TASK on r2SCAN geometries gives Ce-substituted Zn<sub>2</sub>SnO<sub>4</sub> (P<sub>4122</sub>) (3.12% Zn-site substitution, [Ce] = 7.7×10²⁰ cm⁻³) (ordered neutral dopants, site CN = 4 (O neighbors), undoped-host lattice (r2SCAN), w/o SOC) (remark: not checked against measurements; the relaxation didn't fully converge) a share of the conduction band edge on Ce of 0.5 % and a spin splitting of the conduction band edge (minority minus majority) of 0.006 eV.